First-principles data

| formula | symmetry | system | method | remark | result |
|---|---|---|---|---|---|
| V₂RhSi₂ | P4/mbm | - | GGA-PBEsol | - | electronic density of states near the Fermi level (within about 0.2 eV) 0.802 states/eV per atom; Voigt–Reuss–Hill shear modulus 113.3 GPa; Young's modulus (Voigt–Reuss–Hill average) 287.7 GPa; c11 377.0 GPa; c12 153.8 GPa; c13 156.9 GPa |
| Mg₂LaAs₂ | P3̄m1 | - | MS-PBEl | - | electronic density of states near the Fermi level (within about 0.2 eV) 0.361 states/eV per atom |
| Au₂AgAl | P4/mmm | - | WC | - | electronic density of states near the Fermi level (within about 0.2 eV) 0.264 states/eV per atom; mean Fermi velocity ⟨v_F⟩ 10.72 10⁵ m/s |
| AgPdIn₂Bi₂ | F222 | - | mBEEF | - | electronic density of states near the Fermi level (within about 0.2 eV) 0.402 states/eV per atom |
| Mo2W5 | R-3m | on the lattice of Ti2W5 | WC | - | electronic density of states near the Fermi level (within about 0.2 eV) 0.500 states/eV per atom |
| Hf₄CN₂ | I4/mmm | - | r²SCAN | - | electronic density of states near the Fermi level (within about 0.2 eV) 0.440 states/eV per atom |
| Sr₃ZnGa₃Si₂ | P6̄2m | - | PBEsol+D3(BJ) | - | electronic density of states near the Fermi level (within about 0.2 eV) 0.375 states/eV per atom |
| WPd₂Ag | P4/mmm | - | optB88-vdW | - | electronic density of states near the Fermi level (within about 0.2 eV) 0.509 states/eV per atom; mean Fermi velocity ⟨v_F⟩ 5.774 10⁵ m/s |
| TaSe2 | R-3m | +3% biaxial strain in the (0001) plane | HISS | - | electronic density of states near the Fermi level (within about 0.2 eV) 0.525 states/eV per atom; mean Fermi velocity ⟨v_F⟩ 5.479 10⁵ m/s |
| FeIr₂Mg₃ | P4/mmm | - | DFT-LDA | not the ground state | electronic density of states near the Fermi level (within about 0.2 eV) 0.782 states/eV per atom; spin polarisation of the electronic states near the Fermi level -65.42 %; largest on-site spin moment 2.416 μ_B |
| V₂Tl | I4/mmm | with the lattice vectors of Nb₂Tl | HISS | - | electronic density of states near the Fermi level (within about 0.2 eV) 0.454 states/eV per atom; mean Fermi velocity ⟨v_F⟩ 5.923 10⁵ m/s |
| Ti₃TaIn₂ | P4/mmm | at 2.5 gigapascals | r²SCAN | - | electronic density of states near the Fermi level (within about 0.2 eV) 0.617 states/eV per atom |
| YCuAu₂ | I4/mmm | - | BEEF-vdW | - | electronic density of states near the Fermi level (within about 0.2 eV) 0.497 states/eV per atom; mean Fermi velocity ⟨v_F⟩ 7.102 10⁵ m/s |
| TaW₂Nb | C2/m | - | r²SCAN | - | electronic density of states near the Fermi level (within about 0.2 eV) 0.754 states/eV per atom; mean Fermi velocity ⟨v_F⟩ 6.142 10⁵ m/s; unscreened plasma energy averaged over polarisation directions 7.757 eV; direction-averaged resistivity scaling figure of merit (ρ_0λ) 6.545 10⁻¹⁶ Ω m² |
| BaPt₄In | F4̄3m | - | MS-PBEl | - | electronic density of states near the Fermi level (within about 0.2 eV) 0.303 states/eV per atom |
| Pt3Si2 | R-3m | on the lattice of Co3Si2 | r²SCAN | - | electronic density of states near the Fermi level (within about 0.2 eV) 0.288 states/eV per atom |
| HfPdAgCd | F4̄3m | - | MS-PBEl | - | electronic density of states near the Fermi level (within about 0.2 eV) 0.592 states/eV per atom; mean Fermi velocity ⟨v_F⟩ 4.955 10⁵ m/s |
| TiAgAu | I4mm | - | r²SCAN | - | electronic density of states near the Fermi level (within about 0.2 eV) 0.461 states/eV per atom; mean Fermi velocity ⟨v_F⟩ 3.538 10⁵ m/s; spin polarisation of the electronic states near the Fermi level 40.87 %; largest on-site spin moment 0.480 μ_B |
| AuAl | P6/mmm | - | SCAN | - | electronic density of states near the Fermi level (within about 0.2 eV) 0.337 states/eV per atom |
| HfNbCu₂Si₄ | P4mm | with the lattice vectors of TiNbCu₂Si₄ | HSE | - | electronic density of states near the Fermi level (within about 0.2 eV) 0.136 states/eV per atom |
| β1-Ni₃Si | - | +2% axial strain in the [110] direction | GGA-PBEsol | - | electronic density of states near the Fermi level (within about 0.2 eV) 0.554 states/eV per atom; mean Fermi velocity ⟨v_F⟩ 1.521 10⁵ m/s; E_strain 3.748 meV atom⁻¹; uniaxial normal stress (compression negative) 5.653 GPa |
| Ti₂MnIr₂CuGa₂ | P4̄m2 | - | GGA-PBEsol | - | electronic density of states near the Fermi level (within about 0.2 eV) 0.312 states/eV per atom; Voigt–Reuss–Hill shear modulus 88.68 GPa; Young's modulus (Voigt–Reuss–Hill average) 234.1 GPa; c11 351.6 GPa; c12 117.8 GPa; c13 182.3 GPa |
| InVSe₂ | P6̄m2 | - | SCAN | - | electronic density of states near the Fermi level (within about 0.2 eV) 0.560 states/eV per atom; mean Fermi velocity ⟨v_F⟩ 3.586 10⁵ m/s |
| ScZrRuPt | F4̄3m | - | r2SCAN+SOC | - | electronic density of states near the Fermi level (within about 0.2 eV) 0.719 states/eV per atom |
| CoB | Pnma | - | LDA (VWN) | - | electronic density of states near the Fermi level (within about 0.2 eV) 0.207 states/eV per atom |
| BaPdSn | P63/mmc | - | HSEsol+SOC | - | electronic density of states near the Fermi level (within about 0.2 eV) 0.865 states/eV per atom |
| MgRhAl | P6̄2m | - | TM | - | electronic density of states near the Fermi level (within about 0.2 eV) 0.373 states/eV per atom |
| CoAl₃ | P6₃/mmc | - | MS-B86bl | - | electronic density of states near the Fermi level (within about 0.2 eV) 0.208 states/eV per atom |
| LaNiAs | I41md | - | OFR2 | - | electronic density of states near the Fermi level (within about 0.2 eV) 0.518 states/eV per atom |
| CdSnAsSb | R3m | with the lattice vectors of ZnSnAsSb | r2SCAN+D3(BJ) | - | electronic density of states near the Fermi level (within about 0.2 eV) 0.037 states/eV per atom |
| ScAuZn2 | I4/mmm | on the lattice of ScIrZn2 | GGA-PBEsol | - | electronic density of states near the Fermi level (within about 0.2 eV) 0.471 states/eV per atom; mean Fermi velocity ⟨v_F⟩ 4.537 10⁵ m/s; unscreened plasma energy averaged over polarisation directions 4.551 eV; free-carrier plasma energy in the ab plane 4.476 eV; Drude plasma energy ħω_p along the c axis 4.696 eV; direction-averaged resistivity scaling figure of merit (ρ_0λ) 13.37 10⁻¹⁶ Ω m² |
| Pt₃Ag₂ | P3̄m1 | - | LAK | - | electronic density of states near the Fermi level (within about 0.2 eV) 0.708 states/eV per atom |